| Compound | Symmetry | Method | Mean hole mass within the layers in r2SCAN [mₑ] |
|---|---|---|---|
| TlInBr2 | Pmma | r2SCAN meta-GGA | 0.27 |
| In2IBr | Pmma, orthorhombic | r2SCAN meta-GGA | 0.21 |
| WMo2Te6 | R3m | derived from a calculation of effective masses (r2SCAN on HSE06+D3's structure, without spin-orbit coupling) | 1.44 |
| InSb2S4Cl | C2/m, monoclinic | derived from a calculation of effective masses (r2SCAN on HSE06+D3's structure, without spin-orbit coupling) | 0.78 |